Computed values

Calculations on interstitial Ag in LuTa3O9 [P21/m] with r2SCAN meta-GGA (remark: may include the filling of a band) yield a binding energy of one added Ag atom of -3.10 eV.
With r2SCAN+rVV10, we obtain for the Ag_i defect in ordered ZrSe0.5S1.5 [Imm2, No. 44] (remark: may include the filling of a band) a binding energy of one added Ag atom of 0.12 eV.
Calculations on interstitial Ag in GeO2 [P2/m] with r2SCAN meta-GGA (remark: may include the filling of a band) yield a binding energy of one added Ag atom of -0.24 eV.
With r2SCAN+rVV10, we obtain for the Ag_i defect in Mg16GeTe18 [P3, No. 143] (remark: in a cell of 35 atoms, may include the filling of a band) a binding energy of one added Ag atom of 0.05 eV.